Computed values

Within DFT (PBEsol), Au1 In3 Pd4 (space group P-6m2) (remark: doubtful) is found to have a density of states within about 0.2 eV of the Fermi level of 0.629 states/eV per atom.
Within DFT (PBE), Cd1 S1 Se1 Zn1 (space group Pm) is found to have a hole mass (harmonic mean over directions) of 0.245 m_e.